{"compound": "K interstitial in a-Al3O3N", "system": "charge +1 e, most stable site in each amorphous cell, cell-averaged", "method": "r²SCAN", "remark": "a learned potential made the glass", "Bader charge of K [e]": 0.79, "net spin moment [μB]": 0}
{"compound": "Si", "space_group": "Fd-3m", "system": "Ga on Si's site at the 90° Shockley partial, Burgers vector 1/6⟨112⟩, line along ⟨110⟩, glide plane (111), core structure: glide set, with the double-period reconstruction, one defect per 15.4 Å of line", "method": "r²SCAN", "remark": "this method missed its lab check", "binding energy to the dislocation (positive if they attract, charge -1) [eV]": 0.37}